DFT results

1. Cd2HgS2Se [I-4m2], As substituting for S, 1 in 10: HSE computed largest spacing between adjacent energy levels near the Fermi level 0.746 eV, computed HOMO-LUMO energy gap ΔEHL 0.000 eV, maximum local spin moment 0.206 μB
2. CaPt2GaSi(100) surface [P4/nmm], 4.1 Å thin film: r²SCAN E_surf 1.11 J m⁻²
3. Ca2PbSnO6, (010) film, about 12 Å thick (on the ordered crystal's own axes): vdW-DF2 EA 5.49 eV
4. Cs4ClI3 [Cmmm], neutral Cl self-interstitial, 32-atom simulation cell: HSE computed largest spacing between adjacent energy levels near the Fermi level 3.335 eV, computed HOMO-LUMO energy gap ΔEHL 1.479 eV, net spin magnetisation per cell 1 μB, maximum local spin moment 0.431 μB
5. Sr2CoNbO6 [Fm-3m], Sn substituting for Co, 1 in 4: HSE (remark: doubtful: the run may have ended in a false, metastable or unconverged electronic or spin state) computed largest spacing between adjacent energy levels near the Fermi level 2.319 eV, computed HOMO-LUMO energy gap ΔEHL 0.000 eV, net spin magnetisation per cell 7 μB, maximum local spin moment 2.401 μB
6. Ta3Nb5As3P5 [Cm], neutral Nb-site vacancy (next to 4 As and 2 P), 32-atom simulation cell: GGA-PBEsol mean density of states in a window of roughly ±0.4 eV centred on EF 0.439 states/eV per atom
7. FeW3 [Fm-3m]: GGA-PBEsol mean atomic volume 14.6 A^3/atom
8. VW2Cr3(110) surface [P4/mmm], 6.3 Å thin film: MACE-MPA-0 (machine-learned potential) E_surf 2.91 J m⁻²